First-principles data

As measured, ZrSiO4 (phase not stated) has a formation enthalpy of -2023.8 kJ/mol (298 K). SevenNet-l3i5+D3(BJ) (machine-learned potential) predicts that rhombohedral ZrSiO$_{4}$ in R$\bar{3}$m has an enthalpy of formation of -2.75 eV per atom.

r2SCAN meta-GGA predicts that trigonal Zr$_{2}$CN in P$\bar{3}$m1 has an enthalpy of formation of -1.55 eV per atom.